Calculated properties

* zinc-blende SiC, (110) slab, 4.6 Å film, hydrogen-capped: HSE06@PBE E$_{vac}$ − E$_{CBM}$ 2.14 eV
* ScBS3 (I-4m2): GGA-PBEsol ΔH$_{f}$ -0.98 eV atom⁻¹
* GeSi4C (P3m1), (11-20) surface, 7.2 Å film: GGA-PBEsol work function φ 4.83 eV
* monoclinic MgCd$_{3}$S$_{2}$Se$_{2}$ (Cm, #8), (010) slab, 4.2 Å film: HSE06@PBE calculated bandgap 3.19 eV